First-principles data

r²SCAN+rVV10 gives Ba3ScAs3 in P2_1/c an elastic stiffness C11 of 62.9 GPa, an elastic stiffness C12 of 25.2 GPa, an elastic stiffness C13 of 28.8 GPa, an elastic stiffness C22 of 51.0 GPa, an elastic stiffness C23 of 23.5 GPa and an elastic stiffness C33 of 59.4 GPa.
r2SCAN meta-GGA gives La2Pt2Ag3 in C2/m an elastic stiffness C11 of 133 GPa, an elastic stiffness C12 of 76.9 GPa, an elastic stiffness C13 of 71.8 GPa, an elastic stiffness C22 of 113 GPa, an elastic stiffness C23 of 82.1 GPa and an elastic stiffness C33 of 114 GPa.
r²SCAN+rVV10 gives C2H4NaO6P in P2/c an elastic stiffness C44 of 19.5 GPa, an elastic stiffness C55 of 28.8 GPa, an elastic stiffness C66 of 20.8 GPa, an elastic stiffness C15 of 8.7 GPa, an elastic stiffness C25 of -1.3 GPa and an elastic stiffness C35 of 13.8 GPa.
r2SCAN meta-GGA predicts that ScHf5N6 in C2/m has an elastic stiffness C11 of 491 GPa, an elastic stiffness C12 of 150 GPa, an elastic stiffness C13 of 170 GPa, an elastic stiffness C22 of 490 GPa, an elastic stiffness C23 of 179 GPa and an elastic stiffness C33 of 460 GPa.
r²SCAN+U gives KV6O11 in P2_1 an elastic stiffness C46 of -0.4 GPa.
r²SCAN+U+rVV10 predicts that CoSb2O3Br2 in P-1 has an elastic stiffness C44 of 3.4 GPa, an elastic stiffness C55 of 14.4 GPa, an elastic stiffness C66 of 15.6 GPa, an elastic stiffness C14 of 2.2 GPa, an elastic stiffness C15 of -1.5 GPa and an elastic stiffness C16 of -8.4 GPa.
r²SCAN+rVV10 gives NpS2Cl2 in C2/m an elastic stiffness C46 of -0.9 GPa.
r2SCAN meta-GGA gives monoclinic silver(I) thiocyanate an elastic stiffness C46 of 7.5 GPa.
r²SCAN+rVV10 gives Ti3TaTe8 in R-3m an elastic stiffness C11 of 84.7 GPa, an elastic stiffness C12 of 20.0 GPa, an elastic stiffness C13 of 11.1 GPa, an elastic stiffness C33 of 40.9 GPa, an elastic stiffness C44 of 8.3 GPa and an elastic stiffness C14 of 0.2 GPa.
r2SCAN meta-GGA predicts that SrPt2CuGa in I-4m2 has an elastic stiffness C11 of 138 GPa, an elastic stiffness C12 of 72.2 GPa, an elastic stiffness C13 of 102 GPa, an elastic stiffness C33 of 159 GPa, an elastic stiffness C44 of 31.1 GPa and an elastic stiffness C66 of 21.6 GPa.
r2SCAN meta-GGA predicts that CaScPt2Zn2 in P-3m1 has an elastic stiffness C11 of 147 GPa, an elastic stiffness C12 of 117 GPa, an elastic stiffness C13 of 51.2 GPa, an elastic stiffness C33 of 78.5 GPa, an elastic stiffness C44 of 25.1 GPa and an elastic stiffness C14 of 1.4 GPa.
r2SCAN meta-GGA predicts that Nd7Pt3 in P6_3mc has an elastic stiffness C11 of 83.8 GPa, an elastic stiffness C12 of 52.1 GPa, an elastic stiffness C13 of 40.2 GPa, an elastic stiffness C33 of 71.9 GPa and an elastic stiffness C44 of 16.0 GPa.